Computed values

vdW-DF3-opt2 predicts that a 2D sheet of Zr2HfS6 (R-3) (layer number N = 1) has an EA of 5.41 eV.